DFT results

compound  symmetry  system  method  remark  result
H-transfer step from adsorbed CH3N(CH2)CH3 to the Ir(111) surface, CH3N(CH2)CH3* → CH3N(CH)CH3* + H*  -  -  rev-vdW-DF2  this method missed its lab check  activation barrier from the adsorbed reactant 0.42 eV
Br-transfer step from adsorbed BHBr to the Mo(110) surface, BHBr* → BH* + Br*  -  -  rev-vdW-DF2  this method missed its lab check  activation barrier from the adsorbed reactant 0.10 eV
removal of CF3 from gaseous Si(CF3)3 to leave Si(CF3)2  -  -  B2GP-PLYP-D3(BJ)//ωB97X-D3(BJ)  not checked against measurements  bond dissociation energy at 0 K 2.27 eV
pair of neutral B and Ge atoms in vacuum  -  lowest state found, referenced to the free atoms  scalar-relativistic r2SCAN  not checked against measurements  interaction energy (0.8 Å apart) 70.18 eV; interaction energy (0.9 Å apart) 44.69 eV; interaction energy (1 Å apart) 28.69 eV; interaction energy (1.1 Å apart) 18.19 eV; interaction energy (1.2 Å apart) 10.79 eV; interaction energy (1.3 Å apart) 5.632 eV
pair of neutral Ar and Sc atoms in vacuum  -  lowest-energy electronic solution found  scalar-relativistic r2SCAN  -  energy of the next electron configuration found above the lowest (2.8 Å apart) 0.08 eV; energy of the next electron configuration found above the lowest (3 Å apart) 0.08 eV; energy of the next electron configuration found above the lowest (3.25 Å apart) 0.07 eV; energy of the next electron configuration found above the lowest (3.5 Å apart) 0.05 eV
H3PO4-promoted aqueous-phase hydrolysis of the B-O linkage in the B(OH)2-OB(OH)2 cluster representing B2O3  -  3 added explicit waters, c(etchant) = 1 mol/L, along the associative path  ωB97M-V/SMD//B3LYP-D4  this method missed its lab check  Gibbs energy barrier at 25 °C (largest rise from the reactants or any minimum reached first) 44.1 kJ/mol; log10 of the Eyring rate per bond in s⁻¹ (25 °C, 1 mol/L of etchant) 5.1; log10 of the second-order Eyring rate constant per bond in L mol⁻¹ s⁻¹ (25 °C, dilute limit) 5.1
lone H2O molecule on a substrate-free, pristine SiO2 sheet with the hexagonal bilayer structure  -  -  HSE06-D3(BJ) on r2SCAN+rVV10 geometries  r2SCAN+rVV10 missed its lab check on the few such cases measured; partly strain, at r2SCAN+rVV10's lattice constant  energy relative to the free gas (at the transition state for passing through) 0.242 eV; barrier to pass through the sheet from its physisorption well 0.39 eV; barrier from its well within the opening to the highest point of its way through 0.45 eV
Cu  Fm-3m  N migration by the interstitial mechanism, under 1 bar of N2, as if the solution stayed dilute and no compound formed  RPBE + harmonic transition-state theory on rescaled r2SCAN geometries and vibrations  the same calculation in r2SCAN missed its lab check on diffusivities  log10 of the permeability in atoms/(m s) (100 °C) -25.5; log10 of the permeability in atoms/(m s) (400 °C) -5.7; log10 of the permeability in atoms/(m s) (800 °C) 3.5
aqueous conversion of [TiO(C4H2O4)(H2O)3] (distorted octahedral, singlet, ligand bound by 2 carboxyl O) to [TiO(C4H3O4)(OH)(H2O)3] (octahedral, singlet, ligand bound by 1 carboxyl O, protonated at carboxyl O)  -  balanced by liquid water; ligand, in any protonation state: maleate  r2SCAN-D4/SMD//B3LYP-D4 with no outer waters  not checked against measurements  standard Gibbs energy change at 25 °C 3.1 kJ/mol
germanium (100) surface in the 2×1 reconstruction with one hydrogen atom at each end of every dimer  -  etch step (*Ge)2(*GeH)GeH + HF(g) + H2O(g) → (*Ge)2(*GeH)GeF + H2(g) + H2O(g) (HF replacing H, with H2O as the proton's relay), lateral cell size: 1.28 nm²  HSE06-D3(BJ)//r2SCAN+rVV10  its k-points omit Γ, so the gap may be too wide  lowest unoccupied level of the slab (after the step, with any gaseous product gone, relative to vacuum) -3.66 eV
amorphous In-Ga-Zn oxide (In:Ga:Zn = 1:3:2)  -  O atom (bonded to 3 Ga and 1 Zn at 1.88 to 2.18 Å), defect-free, quenched sample 7  LAK on r2SCAN geometries  such values missed their lab check; a learned potential made the glass  quadrupole coupling C_Q of ¹⁷O -1.78 MHz
amorphous Si40C44H60 (SiC:H, [H] = 42 at.%)  -  reaction Si-Si + HCl → Si-Cl + H-Si of one molecule with one Si-Si bond, at one 2.49 Å bond picked for a low product, with the attacked Si bonded to 1 H, 2 C and 1 Si, and the leaving Si to 3 C and 1 Si at angles of 98°, 107° and 135° to the bond  rev-vdW-DF2 on r2SCAN+rVV10 geometries  not checked against measurements; the glass is a bond-switching model  energy of the molecule beside the bond before it reacts (relative to the free gas and the empty glass) 0.37 eV
the gas-phase dissociation Ru(Me-amd)(CO) → Ru(Me-amd) + CO  -  Me-amd: N,N'-dimethylacetamidinato  PBE0-D3(BJ)//ωB97X-D3(BJ)  not checked against measurements; a ground state's spin is unsure  bond dissociation energy at 0 K 2.81 eV
rock-salt YSe  Fm-3m  r2SCAN structure  r2SCAN + Boltzmann transport with a constant mean free path  this method missed its lab check; the lattice has imaginary phonons at 295 K in one or more functionals  apparent carrier density from the size of the mean Hall coefficient at 295 K 2.66 ×10²² cm⁻³; Hall mobility at 295 K per nm of mean free path 2.19 cm²/(V s)
single Sr adatom on a free-standing pristine 1H-MoSe2 monolayer  -  -  rev-vdW-DF2 on r2SCAN+rVV10 geometries  not checked against measurements; assumes that the spin changes freely  barrier to pass through the sheet from where it lands 5.11 eV
the reaction CH2NH2* → CH2NH* + H* on Rh(111)  -  -  rev-vdW-DF2  this method missed its lab check  activation barrier from the adsorbed reactant 1.27 eV
the gas-phase dissociative ionization e⁻ + BMe3(AsH3) → BMe3⁺ + AsH3 + 2 e⁻  -  -  r2SCAN-D4//ωB97X-D3(BJ)  not checked against measurements  thermochemical threshold energy at 0 K 9.51 eV
a-In-Ga-O (cation ratio In:Ga = 1:1)  -  O atom (neighbours Ga at 1.84 Å (which has 4 O), Ga at 1.85 Å (4 O), In at 2.10 Å (6 O)), pristine structure from quench run 4, 1 eV line broadening, absolute energy scale set by the measured peak of ZnO  r2SCAN with a full core hole  not checked against measurements; a learned potential made the glass  peak cross-section of the O K-edge absorption (1st of 3 peaks) 0.86 Mb; peak cross-section of the O K-edge absorption (2nd of 3 peaks) 0.98 Mb; peak cross-section of the O K-edge absorption (3rd of 3 peaks) 0.40 Mb
gaseous As(SiH3)3⁺  -  doublet, cation of: tris(silyl)arsine  ωB97X-D3(BJ)  -  Hirshfeld charge on the As atom 0.16 e; Hirshfeld charge on each silyl ligand 0.28 e; Hirshfeld spin population on the As atom 0.77; Hirshfeld spin population on each silyl ligand 0.08
diffusion of the As interstitial or interstitialcy along the Σ5 (001) twist grain boundary in diamond-cubic Si  -  net charge 0 e  HSE  not checked against measurements  segregation energy from the same defect in bulk Si (negative if bound) -2.12 eV
unmodified cobalt (0001)  -  ordered monolayer of the thiol C11H24S (R-SH → RS* + ½ H2, R = undecyl), surface density 5.44 molecules per nm², 2 in each cell  BEEF-vdW on rev-vdW-DF2 geometries  not checked against measurements  reaction energy per molecule (from the uncoated surface and the gas, negative if favourable) -1.86 eV; work function of the uncoated surface 5.14 eV
a-Ga-Zn-O (cation ratio Ga:Zn = 2:1)  -  O atom (bonded to 2 Ga and 1 Zn; 3.42 Å from the defect) at an O vacancy holding one H (charge -1; as H on metal; the missing O was bonded to 2 Ga and 1 Zn; nearest metals Ga at 1.4 Å, Zn at 1.5 Å, Ga at 2.1 Å, Zn at 3.1 Å and Ga at 3.3 Å)  r²SCAN  such values missed their lab check; a learned potential made the glass; metals trap two of the electrons, and in HSE06 such forms are almost never as stable as charge +1  quadrupole coupling C_Q of ¹⁷O 5.48 MHz; field-gradient asymmetry η 0.73
MoO2Br2···Si(NH2)4 precursor complex en route to MoO(NHSi(NH2)3)(OH)Br2 in the gas phase  -  singlet; second reactant: a molecular model of an amino group; surface modeled: silicon nitride  PBE0-D3(BJ)//ωB97X-D3(BJ)  not checked against measurements  enthalpy at 298 K relative to the separated reactants -104.4 kJ/mol
gas-phase dissociative ionization e⁻ + GaMe3(PH3) → GaMe2(PH3)⁺ + CH3 + 2 e⁻  -  -  B2GP-PLYP-D3(BJ)//ωB97X-D3(BJ)  not checked against measurements  thermochemical threshold energy at 0 K 8.35 eV